Tl3BiI6 (P21/c), H interstitial / r²SCAN+rVV10, against HSE06's band edges / ionization energy of the deepest defect level, measured from the nearer band edge 1.48 eV / donor energy level below the bottom of the conduction band 1.48 eV / acceptor energy level EA measured from the top of the valence band 1.49 eV
VFePt2 (P4/mmm), neutral vacancy on the Fe sublattice / DFT-r2SCAN / total magnetic moment difference (cell with one vacancy minus perfect cell) -2.98 μ_B